Simulation summary

According to r2SCAN, SnSiO4 (space group Cmmm, orthorhombic) (+1.5% shear deformation between [001] and [010]) has a total energy per atom referenced to zero strain of 0.594 meV atom⁻¹ and a shearing stress of 1.279 GPa.

At the TM level, Y2ScInN4 (space group Cmmm, orthorhombic) (biaxial ε∥ = -2.4%, (001) plane) shows a total energy per atom referenced to zero strain of 19.64 meV atom⁻¹ and a ⟨σ∥⟩ (tension positive) of -9.724 GPa.

At the Stillinger-Weber (force field) level, HgZn7S6Te2 (space group P3m1, trigonal) (biaxial ε∥ = +1%, (0001) plane) shows a total energy per atom referenced to zero strain of 2.692 meV atom⁻¹ and a ⟨σ∥⟩ (tension positive) of 1.853 GPa.

According to PET-OMat-S+D3(BJ) (machine-learned potential), BiSbSTeSe (space group Cm) (+2% biaxial strain in the (100) plane, other dimensions held) has a total energy per atom referenced to zero strain of 6.327 meV atom⁻¹ and a ⟨σ∥⟩ (tension positive) of 1.720 GPa.

At the PBEsol level, ScIn3AlN5 (space group R3m, rhombohedral) (+1% uniaxial deformation along [1-100]) shows a total energy per atom referenced to zero strain of 0.684 meV atom⁻¹ and a uniaxial stress (+ tensile, − compressive) of 1.553 GPa.

According to r2SCAN, Cu2ZnGeS3Te (space group Cm, monoclinic) (+3% shear deformation between [001] and [010]) has a total energy per atom referenced to zero strain of 2.204 meV atom⁻¹ and a shearing stress of 1.152 GPa.

At the PET-MAD-S 1.6 (machine-learned potential) level, Zr3N2 (space group R-3m) (-2.4% uniaxial strain along [1-100]) shows a total energy per atom referenced to zero strain of 1.994 meV atom⁻¹ and a uniaxial stress (+ tensile, − compressive) of -3.597 GPa.

According to SevenNet-0 (machine-learned potential), Hf3TiO8 (space group C2/m, monoclinic) (-2.4% equibiaxial strain in (001), other strain components zero) has a total energy per atom referenced to zero strain of 21.29 meV atom⁻¹ and a ⟨σ∥⟩ (tension positive) of -11.95 GPa.

At the r2SCAN+D3(BJ) level, CdI2-type SiS2 (space group P-3m1, trigonal) (under uniaxial strain of +2.25% in the [11-20] direction, other dimensions fixed) shows a total energy per atom referenced to zero strain of 5.669 meV atom⁻¹ and a uniaxial stress (+ tensile, − compressive) of 4.440 GPa.

According to r2SCAN, hcp Au (space group P63/mmc) (+1% uniaxial strain along [11-20]) (remark: doubtful: the k-mesh, or the interpolation on it, may be too coarse) has a total energy per atom referenced to zero strain of 0.798 meV atom⁻¹ and a uniaxial stress (+ tensile, − compressive) of 1.332 GPa.

According to SevenNet-0 (machine-learned potential), LaAuSe2 (space group C2/m, monoclinic) (biaxial ε∥ = -1%, (001) plane) has a total energy per atom referenced to zero strain of 0.769 meV atom⁻¹ and a ⟨σ∥⟩ (tension positive) of -0.387 GPa.

According to MACE-MPA-0 (machine-learned potential), TiZn2Si (space group P4/mmm, tetragonal) (biaxial ε∥ = -2%, (001) plane) has a total energy per atom referenced to zero strain of 8.909 meV atom⁻¹ and a ⟨σ∥⟩ (tension positive) of -5.131 GPa.

At the AM05 level, Li3Sb (space group Fm-3m, cubic) (+1.2% shear deformation between [110] and [001]) shows a total energy per atom referenced to zero strain of 0.370 meV atom⁻¹ and a shearing stress of 0.587 GPa.

According to SevenNet-l3i5 (machine-learned potential), Ag8Al (space group I4/mmm, tetragonal) (+3% equibiaxial strain in (110), other strain components zero) has a total energy per atom referenced to zero strain of 17.33 meV atom⁻¹ and a ⟨σ∥⟩ (tension positive) of 4.816 GPa.

According to PET-OMat-S (machine-learned potential), Hf2Mn3Ga (space group R-3m) (-0.5% biaxial strain in the (0001) plane) has a total energy per atom referenced to zero strain of 0.669 meV atom⁻¹ and a ⟨σ∥⟩ (tension positive) of -1.473 GPa.

According to PBEsol, Cs2TlCl3 (space group Immm, orthorhombic) (biaxial ε∥ = -1.5%, (001) plane) has a total energy per atom referenced to zero strain of 1.468 meV atom⁻¹ and a ⟨σ∥⟩ (tension positive) of -0.426 GPa.